When BaSi2 (P6/mmm) (r2SCAN structure) is calculated with r2SCAN with spin–orbit coupling + Boltzmann transport with a constant mean free path (remark: not checked against measurements; the lattice has imaginary phonons at 295 K in one or more functionals), the transverse orbital magnetoresistance Δρ/ρ (averaged over three axes, with field times mean free path at 100 T nm) is 1.3 %, the transverse orbital magnetoresistance Δρ/ρ (averaged over three axes, with field times mean free path at 1000 T nm) is 49 %, the longitudinal orbital magnetoresistance Δρ/ρ (averaged over three axes, with field times mean free path at 100 T nm) is 0.90 % and the longitudinal orbital magnetoresistance Δρ/ρ (averaged over three axes, with field times mean free path at 1000 T nm) is 31 %.

We ran r2SCAN with spin–orbit coupling + Boltzmann transport with a constant mean free path on BaMgSi (P4/nmm) (r2SCAN structure) (remark: not checked against measurements; its Fermi surface is small, so slight doping could change this greatly) and found that its transverse orbital magnetoresistance Δρ/ρ (averaged over three axes, with field times mean free path at 100 T nm) is 2.8 %, its transverse orbital magnetoresistance Δρ/ρ (averaged over three axes, with field times mean free path at 1000 T nm) is 94 %, its longitudinal orbital magnetoresistance Δρ/ρ (averaged over three axes, with field times mean free path at 100 T nm) is 0.81 % and its longitudinal orbital magnetoresistance Δρ/ρ (averaged over three axes, with field times mean free path at 1000 T nm) is 8.8 %.

When LiPdIn2 (Fm-3m) (r2SCAN lattice parameters and atomic positions) is calculated with HSE06 + Boltzmann transport with a constant mean free path (remark: not checked against measurements), the transverse orbital magnetoresistance Δρ/ρ (averaged over three axes, with field times mean free path at 100 T nm) is 0.72 %, the transverse orbital magnetoresistance Δρ/ρ (averaged over three axes, with field times mean free path at 1000 T nm) is 22 %, the longitudinal orbital magnetoresistance Δρ/ρ (averaged over three axes, with field times mean free path at 100 T nm) is 0.45 % and the longitudinal orbital magnetoresistance Δρ/ρ (averaged over three axes, with field times mean free path at 1000 T nm) is 16 %.

We ran HSE06 + Boltzmann transport with a constant mean free path on BaIrGe3 (I4mm) (r2SCAN structure) (remark: not checked against measurements) and found that its transverse orbital magnetoresistance Δρ/ρ (averaged over three axes, with field times mean free path at 100 T nm) is 0.53 %, its transverse orbital magnetoresistance Δρ/ρ (averaged over three axes, with field times mean free path at 1000 T nm) is 26 %, its longitudinal orbital magnetoresistance Δρ/ρ (averaged over three axes, with field times mean free path at 100 T nm) is 0.16 % and its longitudinal orbital magnetoresistance Δρ/ρ (averaged over three axes, with field times mean free path at 1000 T nm) is 7.1 %.

When LaCu4P3 (P4/nmm) (r2SCAN lattice parameters and atomic positions) is calculated with r2SCAN with spin–orbit coupling + Boltzmann transport with a constant mean free path (remark: not checked against measurements), the transverse orbital magnetoresistance Δρ/ρ (averaged over three axes, with field times mean free path at 100 T nm) is 4.0 %, the transverse orbital magnetoresistance Δρ/ρ (averaged over three axes, with field times mean free path at 1000 T nm) is 73 %, the longitudinal orbital magnetoresistance Δρ/ρ (averaged over three axes, with field times mean free path at 100 T nm) is 0.94 % and the longitudinal orbital magnetoresistance Δρ/ρ (averaged over three axes, with field times mean free path at 1000 T nm) is 11 %.

We ran HSE06 + Boltzmann transport with a constant mean free path on SrCu2Sb2 (P4/nmm) (r2SCAN lattice parameters and atomic positions) (remark: not checked against measurements) and found that its transverse orbital magnetoresistance Δρ/ρ (averaged over three axes, with field times mean free path at 100 T nm) is 3.6 %, its transverse orbital magnetoresistance Δρ/ρ (averaged over three axes, with field times mean free path at 1000 T nm) is 120 %, its longitudinal orbital magnetoresistance Δρ/ρ (averaged over three axes, with field times mean free path at 100 T nm) is 0.56 % and its longitudinal orbital magnetoresistance Δρ/ρ (averaged over three axes, with field times mean free path at 1000 T nm) is 8.9 %.

When La2Ni2Zn (Immm) (r2SCAN structure, axes a < b < c) is calculated with LAK + Boltzmann transport with a constant mean free path (remark: not checked against measurements), the transverse orbital magnetoresistance Δρ/ρ (averaged over three axes, with field times mean free path at 100 T nm) is 2.2 %, the transverse orbital magnetoresistance Δρ/ρ (averaged over three axes, with field times mean free path at 1000 T nm) is 61 %, the longitudinal orbital magnetoresistance Δρ/ρ (averaged over three axes, with field times mean free path at 100 T nm) is 0.83 % and the longitudinal orbital magnetoresistance Δρ/ρ (averaged over three axes, with field times mean free path at 1000 T nm) is 21 %.

We ran LAK + Boltzmann transport with a constant mean free path on La2BiO2 (I4/mmm) (r2SCAN structure) (remark: not checked against measurements) and found that its transverse orbital magnetoresistance Δρ/ρ (averaged over three axes, with field times mean free path at 100 T nm) is 0.68 %, its transverse orbital magnetoresistance Δρ/ρ (averaged over three axes, with field times mean free path at 1000 T nm) is 23 %, its longitudinal orbital magnetoresistance Δρ/ρ (averaged over three axes, with field times mean free path at 100 T nm) is 0.28 % and its longitudinal orbital magnetoresistance Δρ/ρ (averaged over three axes, with field times mean free path at 1000 T nm) is 5.0 %.